r²SCAN gives Pr$_2$CBr [P6$_3$/mmc] an energy released upon reaction with solid Mg of 0.07 eV/atom.